Calculated properties

[PBEsol on HSE06 geometries] c-indium(III) oxide, indium vacancy paired with indium-site magnesium (V(In)–Mg(In)), charge -1, spin 1/2, on the In site with 6 O at a mean 2.18 Å and the In site with 6 O at a mean 2.19 Å, about C1 symmetry, nucleus: In with 6 O at 2.09 to 2.49 Å, 3.33 Å from the atom with the most spin: ¹¹⁵In nuclear quadrupole coupling constant = 292 MHz, site spin magnetisation (Voronoi-cell integration) = 0.000 electrons
[r²SCAN on HSE06 geometries] InGaZnO4 (IGZO) in P2/m, zinc vacancy paired with gallium-site aluminum (V(Zn)–Al(Ga)), Ga and Zn ordered in rows, charge -1, spin 1/2, about C1 symmetry, nucleus: In with 6 O at 2.10 to 2.26 Å, 4.64 Å from the atom with the most spin (remark: this charge is never the stable one): ¹¹⁵In nuclear quadrupole coupling constant = 206 MHz, site spin magnetisation (Voronoi-cell integration) = 0.000 electrons